Simulation summary

formula; symmetry; case; theory; remark; result
Al8 Hf2 Ir1; P4/mmm, No. 123; neutral Al_Hf, 33-atom cell, from the pure elements; DFT-PBEsol; -; formation energy 1.89 eV
Co6 Ir6 Mo3 Nb1; Imm2, No. 44; -; DFT-r2SCAN; -; "density of states within about 0.4 eV of the Fermi level 0.663 states/eV per atom; spin polarisation near the Fermi level -21.95 %; largest spin moment on one atom 1.493 μB; energy of mixing from Mo2Ir3Co3 and Nb2Ir3Co3 in the P-6m2 structure -2.227 meV/atom"
Ca1 La3 Se4; Cmmm, No. 65; P_Se (next to 2 Ca and 4 La), 1 in 16; r²SCAN+D3(BJ); doubtful: it includes the strain energy of another functional's geometry; substitution energy 0.65 eV
Hf2 Pt1 Si2; P4/mbm, No. 127; neutral Pt_Hf, 40-atom cell; MS-B86bl; -; density of states within about 0.4 eV of the Fermi level 0.363 states/eV per atom
Cu2 Ge1 S2 Te2 Zn1; Fmm2, No. 42; Si_Ge, 1 in 4; DFT-PBEsol; -; substitution energy -0.34 eV
Ni1 Ta1; P63/mmc, No. 194; Pd_Ni, 1 in 18; DFT-HSE06; -; substitution energy -0.07 eV
NbMnRh6; P4/mmm; neutral Rh-on-Mn antisite, 32-atom cell, from the pure elements; SevenNet-0 (machine-learned potential); -; formation energy 0.94 eV
Se1 Te1 Zn2; R3m, No. 160; neutral Vac_Zn (site 2 of 8), 48-atom cell, from the pure elements; DFT-PBEsol; -; formation energy 2.67 eV